isolated slab with 6 metal-atom layers built from bulk P21/c ZrO2 in the (-111) orientation, bare, doped with 1 Ge for Zr per 44 Å² cell, dopants in the second cation layer | PBEsol on r2SCAN+rVV10 geometries (remark: the same calculation in r2SCAN+rVV10 missed its lab check) | segregation energy from the film's middle (negative if favorable) -0.042 eV per Ge